Computed values

Task: estimate the RPBE//rev-vdW-DF2 result for the elementary step *SiI₃OC(CH₃)(CHC(CH₃)(O)) → *acac + *SiI₃ over PtSi(011) (Si-terminated, cell with b < a < c) (acac: acetylacetonate) (remark: only an estimate, as no saddle converged).
Answer: saddle-point energy with respect to the gaseous reactant 0.06 eV

Task: estimate the r2SCAN+rVV10//rev-vdW-DF2 result for the reaction SiCl3OC(CH3)(CHC(CH3)(O))* → SiCl2OC(CH3)(CHC(CH3)(O))* + Cl* on Si-terminated MnP-type RhSi(011) (axes b < a < c) (remark: the same calculation in rev-vdW-DF2 missed its lab check).
Answer: saddle-point energy with respect to the gaseous reactant -1.46 eV

Q: What does optB88-vdW//rev-vdW-DF2 give for N₂H₄* → 2 NH₂* on Br-precovered Mo(110) (3.6 Br/nm²) (1.12 nm² cell) (remark: the same calculation in rev-vdW-DF2 missed its lab check on clean surfaces' barriers; any barrier to entering the layer is left out)?
A: The saddle-point energy with respect to the gaseous reactant is -1.48 eV.

Task: estimate the rev-vdW-DF2 result for the reaction Cu(acac)2* → Cu(acac)* + acac* on Al-terminated θ-CuAl2(001) precovered with 1.6 acac per nm² (1.83 nm² cell, acac: acetylacetonate) (remark: this method missed its lab check on clean surfaces' barriers; the barrier may be far too high, as the path may not begin at the reactant's lowest pose; the saddle has no imaginary mode on a rigid slab; the surface itself rearranges).
Answer: saddle-point energy with respect to the gaseous reactant -3.32 eV

Task: estimate the RPBE//rev-vdW-DF2 result for the reaction Ni(CH2CHCH2)(Cp)* → Ni(cyclo[CCHCHCHCH])(CH2CHCH2)* + H* on Al/Ni-terminated NiAl(110) precovered with 3.2 I per nm² (0.94 nm² cell).
Answer: saddle-point energy with respect to the gaseous reactant 1.75 eV and transition-state energy relative to that on the clean surface, both referenced to the gas phase 0.25 eV

Q: What does rev-vdW-DF2 give for SiF₄(ads) → SiF₃(ads) + F(ads) on Ir(211) at a Si precoverage of 16.4 nm⁻² (1.09 nm² cell) (remark: this method missed its lab check on clean surfaces' barriers; the layer is metastable)?
A: The saddle-point energy with respect to the gaseous reactant is 0.49 eV and the transition-state energy relative to that on the clean surface, both referenced to the gas phase is 0.01 eV.

Task: estimate the optB88-vdW//rev-vdW-DF2 result for the reaction Ru(EtCp)(dmpd)* → Ru(dmpd)* + (EtCp)* on Ru(0001) precovered with 10.1 H per nm² (1.59 nm² cell, dmpd: 2,4-dimethylpentadienyl) (remark: the same calculation in rev-vdW-DF2 missed its lab check on clean surfaces' barriers; the layer rearranges into a higher form than its reference, and a lower one may exist; the search may have missed a lower arrangement of the layer; any barrier to entering the layer is left out; DFT didn't follow the whole path; the saddle is mainly another motion than the bond's breaking).
Answer: saddle-point energy with respect to the gaseous reactant 0.28 eV

Task: estimate the r2SCAN+rVV10//rev-vdW-DF2 result for the reaction Al(CH2CHCH2)(N(CH3)2)2* → Al(CH2CHCH2)(N(CH3)2)* + N(CH3)2* on Al/Co-terminated CoAl(110) (remark: the same calculation in rev-vdW-DF2 missed its lab check; the slab's lower magnetic state isn't used).
Answer: saddle-point energy with respect to the gaseous reactant -3.33 eV

Q: What does optB88-vdW//rev-vdW-DF2 give for the Si₃H₈_ads → SiH₃SiH₂SiH₂_ads + H_ads step on the Ru/Si-terminated surface of CsCl-type RuSi(110) (remark: the same calculation in rev-vdW-DF2 missed its lab check; the surface itself rearranges; it probably has a faster way to split)?
A: The saddle-point energy with respect to the gaseous reactant is -2.83 eV.

Q: What does RPBE//rev-vdW-DF2 give for the reaction Ti(CH3CH(CH3)O)4* → Ti(CH3CH(CH3)O)3* + CH3CH(CH3)O* on Si-terminated C54-TiSi2(111)?
A: The saddle-point energy with respect to the gaseous reactant is 1.58 eV.

Task: estimate the optB88-vdW//rev-vdW-DF2 result for the reaction SiH3N(CH3)2* → SiH2N(CH3)2* + H* on Si-terminated IrSi(011) (axes b < a < c) (remark: the same calculation in rev-vdW-DF2 missed its lab check; it probably has a faster way to split; the saddle is mainly another motion than the bond's breaking).
Answer: saddle-point energy with respect to the gaseous reactant -1.39 eV

Q: What does RPBE//rev-vdW-DF2 give for CH₃CH₂CH₃(ads) → CH₃CH₂CH₂(ads) + H(ads) on Si-terminated NbSi₂(10-12)?
A: The saddle-point energy with respect to the gaseous reactant is 1.66 eV.

Q: What does r2SCAN+rVV10//rev-vdW-DF2 give for I atom transfer from adsorbed SiCl₂I₂ to the Si-terminated (112) surface of tetragonal WSi₂, leaving SiCl₂I* (remark: the same calculation in rev-vdW-DF2 missed its lab check)?
A: The saddle-point energy with respect to the gaseous reactant is -1.60 eV.

Q: What does RPBE//rev-vdW-DF2 give for the elementary step SiF₃N(CH₃)₂* + * → N(CH₃)₂* + SiF₃* on Si-terminated Mo₃Si(110) (remark: DFT didn't follow the whole path)?
A: The saddle-point energy with respect to the gaseous reactant is 0.96 eV.

Q: What does rev-vdW-DF2 give for the reaction Al(hfac)(CH3)2* → Al(hfac)(CH3)* + CH3* on Rh(111) (hfac: hexafluoroacetylacetonate) (remark: this method missed its lab check; the barrier may be far too high, as the path may not begin at the reactant's lowest pose; the path may not begin at the reactant's pose)?
A: The saddle-point energy with respect to the gaseous reactant is -2.23 eV.

Task: estimate the RPBE//rev-vdW-DF2 result for the reaction Pt(MeCp)(CH3)3* → Pt(CH3)3* + (MeCp)* on Pt(111).
Answer: saddle-point energy with respect to the gaseous reactant 0.90 eV